Computed values

With SevenNet-0+D3(BJ) (machine-learned potential), we obtain for C2H9N4O4Bi (Cc, monoclinic) a Hill shear modulus of 7.02 GPa, a Young's modulus E in the Hill approximation of 19.02 GPa and a polycrystalline Poisson's ratio ν (Hill average) of 0.355.

With HSE06, we obtain for Sn4SiC3 (P-6m2) a calculated bandgap of 0.00 eV.

Calculations on TiRuRhAl (F-43m, cubic) with PBEsol yield a polycrystalline Poisson's ratio ν (Hill average) of 0.263, an aggregate compressional wave velocity VP of 6.860 km s⁻¹, a speed of sound (shear waves, polycrystal) of 3.889 km s⁻¹ and a θD^el of 538.8 K.

Calculations on B2 CoGa ([001] axis strained uniaxially by +1.2%) with HSE06 yield a density of states within about 0.2 eV of the Fermi energy of 0.283 states/eV per atom and an average band velocity magnitude at EF of 3.578 10⁵ m/s.

Calculations on Ta4TiV3Fe4 (P2/m, monoclinic) with PET-OMat-S (machine-learned potential) yield a volume per atom of 14.2 Å³ per atom.

With r2SCAN, we obtain for Sc4SiSe2S (Pmmm, orthorhombic) a volume per atom of 19.8 Å³ per atom.

With r2SCAN, we obtain for Al4InP2Sb3 (Imm2, orthorhombic) (uniaxially strained by +1.5% along [001], zero transverse strain) a harmonic average of the effective mass of holes over crystal directions of 0.228 m0, a strain energy per atom of 1.770 meV/atom and a uniaxial stress (tension positive) of 1.423 GPa.

Calculations on MgIn2HfO6 (R-3, rhombohedral) ([1-100] axis strained uniaxially by -0.5%) with HSE06 yield an average electron effective mass of 0.35 m0.

Calculations on ZrV3 (P4/nmm, tetragonal) with PBEsol yield a c33 of 159.1 GPa, a c44 of 20.23 GPa, a polycrystalline Poisson's ratio ν (Hill average) of 0.391, an aggregate compressional wave velocity VP of 5.159 km s⁻¹, a speed of sound (shear waves, polycrystal) of 2.179 km s⁻¹ and a θD^el of 295.1 K.

Calculations on MoCo2Ti (P4/mmm, tetragonal) (at 10 GPa) with r2SCAN-L yield a density of states within about 0.2 eV of the Fermi energy of 1.159 states/eV per atom and an average band velocity magnitude at EF of 3.483 10⁵ m/s.

Calculations on Sc2OIBr (C2/m, monoclinic) with HSE06+D3(BJ) yield a calculated smallest direct gap of 0.654 eV.

Calculations on MoPt2Cd (P4/mmm, tetragonal) (cell parameters taken from CrPt2Cd) with LDA yield a calculated bandgap of 0.00 eV.

With HISS+SOC, we obtain for K2Tl3 (I4/mmm) (remark: doubtful) a density of states within about 0.2 eV of the Fermi energy of 0.103 states/eV per atom.

Calculations on MnPtNi2 (P4/mmm, tetragonal) with rMS-RPBEl yield a net magnetization of 1.31 μB/atom.

With r2SCAN+rVV10, we obtain for Sb3S4 (C2/m, monoclinic) a volume per atom of 25.0 Å³ per atom.

With PET-OMat-S (machine-learned potential), we obtain for Cr3Pd4 (I4/mmm, tetragonal) (remark: without LO-TO splitting) a maximum zone-center phonon frequency (no LO-TO splitting) of 265 cm⁻¹.

Calculations on Sc4FeAl3 (P4/mmm, tetragonal) with PET-OMat-S (machine-learned potential) yield a Hill shear modulus of 48.49 GPa, a Young's modulus E in the Hill approximation of 121.7 GPa, a c11 of 139.0 GPa, a c12 of 58.01 GPa, a c13 of 67.38 GPa and a c33 of 93.95 GPa.

With MACE-MPA-0 (machine-learned potential), we obtain for AgAlPbTe4 (I-4, tetragonal) a frequency of the lowest Γ-point optical mode (negative values denote imaginary frequencies) of 27.58 cm⁻¹.

Calculations on Y2Pd2O5 (P4_2/m, tetragonal) with PBEsol yield a c13 of 108.2 GPa, a c33 of 333.7 GPa, a c44 of 34.35 GPa, a polycrystalline Poisson's ratio ν (Hill average) of 0.355, an aggregate compressional wave velocity VP of 5.640 km s⁻¹ and a speed of sound (shear waves, polycrystal) of 2.673 km s⁻¹.

With r2SCAN, we obtain for RhTi4Al5 (P4/mmm, tetragonal) a density of states within about 0.2 eV of the Fermi energy of 0.751 states/eV per atom, a Hill shear modulus of 78.99 GPa, a Young's modulus E in the Hill approximation of 197.3 GPa, a c11 of 238.3 GPa, a c12 of 58.77 GPa and a c13 of 102.6 GPa.

With PET-OMat-S (machine-learned potential), we obtain for FeRh4AgGa2 (P4/mmm, tetragonal) a formation energy from the elements of -0.31 eV atom⁻¹.

With PBEsol, we obtain for HfTiIr2Co2Ga2 (P-4m2, tetragonal) a net magnetization of 0.25 μB/atom.

Calculations on hcp Ni (P63/mmc) (+3% uniaxial strain along [0001]) with PBEsol+SOC yield a net magnetization of 0.61 μB/atom. Experiment gives unstrained Ni (Fm-3m) a saturation moment per atom of 0.615 μB.

With r2SCAN, we obtain for Hf2MnCo3 (R-3m, rhombohedral) (biaxially strained by -1.5% in the (0001) plane) a density of states within about 0.2 eV of the Fermi energy of 0.646 states/eV per atom, a spin polarization around the Fermi energy of -26.66 % and a largest atomic spin magnetic moment of 2.795 Bohr magnetons.